DFT results

| compound | space group | system | functional | distance from the K atom to its nearest neighbour, O (charge +1) [Å] |
|---|---|---|---|---|
| Aurivillius-phase SrBi2Ta2O9 | Cmc21 | interstitial K | r2SCAN | 2.50 |